With rSCAN, we obtain for ordered Sn0.5Si0.5C (P-4m2) (remark: doubtful: it includes the strain energy of another functional's geometry) a SiC–SnC mixing energy (F-43m endmembers as reference) of 112.3 meV/atom.